DFT results

CCSD(T)//ωB97X-D3(BJ) gives gaseous C6H5Cl (name: chlorobenzene) a vertical ionization energy of 9.26 eV and an adiabatic ionization energy of 9.05 eV.

HSE06 on r2SCAN+rVV10 geometries gives TiO₂ in the α-PbO₂ structure with 2 Ti replaced by Dy and 1 oxygen vacancy in a cell of 12 formula units (lowest arrangement found, stress-free, space group P1) (remark: not checked against measurements; the α-PbO2-type cell is partly reconstructed; the α-PbO2-type cell's phonons weren't tested; 4f levels left out) a calculated band gap of 4.34 eV.